Computed values

[DFT (PBEsol)] Sn₂Ni₃Pd₃ [Pmm2]: average volume per atom = 14.2 Å³/atom
[DFT (PBEsol)] ordered Hg₀.₈Mg₀.₂Se₀.₂Te₀.₈ [I4̄] (remark: doubtful: the gap is so narrow that the bands may be crossed or inverted): calculated E_g = 0.12 eV
[HSE06@PBE] AsI₃, 2D slab, in-plane strain: +0.5%, biaxial: VBM depth below vacuum = 6.52 eV
[GFN1-xTB (tight binding)] CSi₃ [P3m1], -0.5% isotropic strain within the (0001) plane: average volume per atom = 16.2 Å³/atom